First-principles data

## gas-phase protolytic ligand exchange between SnCl4 and (CH3)3CNH2 forming Sn((CH3)3CNH)Cl3 and HCl
PBE0-D3(BJ)//ωB97X-D3(BJ) results
remark: the same calculation in ωB97M-V missed its lab check on activation energies; the saddle lies below the separated products
enthalpy barrier at 298 K with respect to the free reactants on the singlet potential energy surface: 26.1 kJ mol⁻¹

## the gas-phase ligand exchange SiH2(CH3)2 + SiH4 → SiH3CH3 + SiH3CH3
r2SCAN-D4//ωB97X-D3(BJ) results
remark: not checked against measurements
enthalpy barrier at 298 K with respect to the free reactants on the singlet potential energy surface: 276.3 kJ mol⁻¹